* defect chalcopyrite CdAl<sub>2</sub>Te<sub>4</sub>, Cd<sub>Al</sub>, site 2c at 0 0.5 0.25, in the growth that favours it most: r2SCAN+rVV10 with HSE06 band edges (remark: further charges may be stable) formation energy with the Fermi level at midgap 0.06 eV
* SrCuInS<sub>3</sub> (P2<sub>1</sub>/m), Va<sub>In</sub>, in the growth that favours it most: r2SCAN with HSE06 band edges formation energy with the Fermi level at midgap 0.86 eV
* Fe<sub>2</sub>B<sub>7</sub>(100) surface (Pbam), top layer Fe, then 3 B: r2SCAN meta-GGA WF 5.38 eV
* CdPdF<sub>6</sub> (R-3), O<sub>F</sub>, in the growth that favours it most: r2SCAN with HSE06 band edges formation energy at the VBM for charge state +1 1.10 eV, formation energy at the VBM for charge state 0 2.30 eV, formation energy at the VBM for charge state -1 5.62 eV
* AuSn(100) surface (Pnma), top layer Sn, then Au: r2SCAN meta-GGA surface energy σ 0.67 J/m2
* zircon-type scandium orthovanadate, Sc<sub>i</sub>: r2SCAN with HSE06 band edges (remark: further charges may be stable) free-to-bound emission linewidth at 300 K (hole capture in charge state +2) 0.53 eV
* RbNaO (P4/nmm), (001) surface, ending in Rb over O, from the bulk band edges: HSE06 hybrid DFT (remark: The ionisation energy lies outside the usual range, so it may be wrong) ionisation energy 2.10 eV
* Fe<sub>13</sub>Ge<sub>3</sub>(111) surface (Pm-3m), top layer Fe (out of 4 Fe), then 3 Fe (out of 4 Fe) and FeGe<sub>3</sub> and, on the other side, top layer Fe (out of 4 Fe), then 3 Fe (out of 4 Fe) and 4 Fe: r2SCAN meta-GGA average surface energy 2.14 J/m2, mean direction-averaged surface stress (tensile positive) 1.1 N/m
* gallium orthovanadate (C2/m), Si<sub>Ga</sub>: r2SCAN with HSE06 band edges (remark: further charges may be stable) ε(1+/0) − E<sub>v</sub> 2.98 eV, E<sub>c</sub> − ε(1+/0) 0.73 eV
* LiTaO3 (R3c), Mo migration by the interstitial mechanism, rhombohedral, charge +6: r2SCAN meta-GGA (remark: In r2SCAN the search met a form with two or more host atoms on other elements' sites, 2.7 eV under the path's top; The lowest form's or the saddle's largest moves, in the smaller cell and then in HSE06, add up to over 0.8 Å, so HSE06's value is less sure) E<sub>m</sub> in the (0 0 1) plane 4.26 eV, upper bound on the 3D migration barrier 4.77 eV
* vanadium(V) fluoride(001) surface (Pnma), top layer F, then F and 2 F, from the bulk band edges: r2SCAN+rVV10 electron affinity 7.31 eV
* Sc<sub>2</sub>TiRh<sub>5</sub>B<sub>2</sub> (P4/mbm), Va<sub>Sc</sub>[0], Sc-rich: r2SCAN meta-GGA formation energy E<sub>f</sub> 3.91 eV